Pca2_1 HfO$_2$ (001) slab in vacuum (8 cation layers), polar axis c, with 2 H2O taken up on each face and 1 × (H⁺ taken off on the positive face and H⁺ added on the negative face) per 26 Å² cell by r2SCAN+rVV10 (remark: not checked against measurements) → layer-averaged cation Bader charge (cation layer 1, numbered from the positive face of the polarisation) 2.66 e, layer-averaged cation Bader charge (cation layer 2, numbered from the positive face of the polarisation) 2.66 e, layer-averaged cation Bader charge (cation layer 3, numbered from the positive face of the polarisation) 2.66 e, layer-averaged cation Bader charge (cation layer 4, numbered from the positive face of the polarisation) 2.66 e, layer-averaged cation Bader charge (cation layer 5, numbered from the positive face of the polarisation) 2.66 e, layer-averaged cation Bader charge (cation layer 6, numbered from the positive face of the polarisation) 2.66 e